We ran DD-r2SCAN on the Va_N-Va_Ga associate in wurtzite gallium nitride (net spin 1 μB at charge +3 and 2 μB at charge +2) (remark: the spin is unsure; may be a broken-symmetry spin state; such values missed their lab check) and found that its emission width at 0 K (electron capture at charge +3) is 0.31 eV.

We ran ωB97M-V/C-PCM//B3LYP-D4 on the aqueous cleavage of the Si-H bond of Si-H on the dimer of a nine-atom cage cut from Si(100) and capped with H (a cluster model of silicon) by water (3 further explicit waters, in pure water, associative path) (remark: this method missed its lab check) and found that its Gibbs energy of the reactant complex relative to the separated reactants (25 °C) is 27.1 kJ/mol, its Gibbs energy of the intermediate relative to the separated reactants (adduct, 25 °C) is 129.9 kJ/mol, its Gibbs energy of the second transition state relative to the separated reactants (Si-H breaks and 2 H transfers, 25 °C) is 149.7 kJ/mol and its Gibbs energy of the product complex relative to the separated reactants (25 °C) is -20.8 kJ/mol.

When gaseous Htfac (name: trifluoroacetylacetone (enol)) is calculated with ωB97X-D3(BJ), the Hirshfeld charge on the O atom that bears no H is -0.23 e.

When Pd5GaAs [P4/mmm] (r2SCAN structure) is calculated with r2SCAN + SOC + Boltzmann transport with a constant mean free path (remark: not checked against measurements), the transverse orbital magnetoresistance Δρ/ρ (averaged over three axes, with field times mean free path at 100 T nm) is 1.4 %, the transverse orbital magnetoresistance Δρ/ρ (averaged over three axes, with field times mean free path at 1000 T nm) is 44 %, the longitudinal orbital magnetoresistance Δρ/ρ (averaged over three axes, with field times mean free path at 100 T nm) is 0.30 % and the longitudinal orbital magnetoresistance Δρ/ρ (averaged over three axes, with field times mean free path at 1000 T nm) is 8.8 %.

We ran HSE06 on a Ga vacancy near the interface of Al2O3 on GaN(0001) (3.4 Å into the GaN from interface 1, the Ga face, (0001), of GaN against Al2O3, at a site bonded to 4 N) (remark: one site in one model; the defect moves or rebonds away from this site) and found that its net spin moment (charge state +4) is 1 μB, its shortest distance across the vacancy, N-N (charge state +4) is 1.31 Å and its largest Hirshfeld spin of one atom, on N (charge state +4) is 0.57 μB.

We ran optB86b-vdW on r2SCAN geometries on the Cu_N defect in Ta2N (ditantalum nitride) [P-31m] (the lowest of the inequivalent sites, rich limits set by the pure elements or spontaneous vacancies, ignoring other compounds) (remark: not checked against measurements) and found that its solution energy (Ta-rich, Cu from bulk Cu) is 3.29 eV and its solution energy (N-rich, Cu from bulk Cu) is 6.38 eV.

When gallium on the nitrogen site in freestanding monolayer h-BN is calculated with rev-vdW-DF2 (remark: depends on the cell's size; a lower bound, as the guest's own compounds aren't counted; not checked against measurements), the formation energy when neutral (B-rich, with Ga from solid Ga) is 5.77 eV and the formation energy when neutral (N-rich, with Ga from solid Ga) is 8.32 eV.

We ran transition-state theory on PBE0-D3(BJ) on the gas-phase reaction Sn(tBu)(NMe2)3 + H2O → Sn(tBu)(NMe2)2(OH) + HNMe2 (remark: not checked against measurements; the reactants first form a complex; the barrier from the reactants' complex may be much higher) and found that its log10 of the rate per molecule in s⁻¹ under 100 Pa of the co-reactant (200 °C) is 2.4, its log10 of the rate per molecule in s⁻¹ under 100 Pa of the co-reactant (300 °C) is 2.3 and its log10 of the rate per molecule in s⁻¹ under 100 Pa of the co-reactant (400 °C) is 2.3.

When the uncharged aqueous species [Cu(OH)3(H2O)] (square planar, singlet) is calculated with B3LYP-D4/C-PCM with no outer waters, the shortest bond length from Cu to hydroxide is 1.803 Å, the longest bond length from Cu to hydroxide is 1.821 Å and the bond length from Cu to water is 1.941 Å.

When the band of the torsion of OH bonded to Mo (one mode per cell) at the reacting site after the step O-MoCl4* + H2O + H2O → O-MoCl3(OH)* + HCl + H2O (earlier: MoCl5 binds at O-H and loses Cl as HCl) on α-cristobalite SiO2(101) surface with 4.9 single silanol groups per nm² (1.6 nm² cell) is calculated with rev-vdW-DF2 (remark: such values missed their lab check in r2SCAN+rVV10; the product may have lower forms), the harmonic wavenumber is 519 cm-1.

When the reaction Cl* + H* → HCl(g) (recombinative desorption) at the two atoms of one dimer (Ge-Cl and Ge-H) on otherwise hydrogen-covered Si0.5Ge0.5(001)-(2×1) surface, epitaxially strained to the Si lattice parameter (−2.0%) (2.36 nm² cell) is calculated with transition-state theory on rev-vdW-DF2//r2SCAN+rVV10 (remark: r2SCAN+rVV10 missed its lab check on barriers; one random arrangement of the alloy; the products lie above the transition state), the log10 of the rate constant of crossing the barrier in s⁻¹ (400 °C) is 2.1, the log10 of the rate constant of crossing the barrier in s⁻¹ (600 °C) is 4.6, the log10 of the rate constant of crossing the barrier in s⁻¹ (800 °C) is 6.2 and the log10 of the rate constant of crossing the barrier in s⁻¹ (1000 °C) is 7.4.

When the As_O defect in alpha-gallium oxide [R-3c] (charge -1, no free-carrier scattering, 1e20 defects/cm³, averaged over directions) is calculated with PBEsol (partly with r2SCAN force constants) + T-matrix and Boltzmann transport (remark: the same calculation in r2SCAN missed its lab check on dopants that give free carriers; the defect's scattering is probably a little low), the reduction of the lattice thermal conductivity at 300 K is 30 % and the added thermal resistivity at 300 K is 28 m K/kW.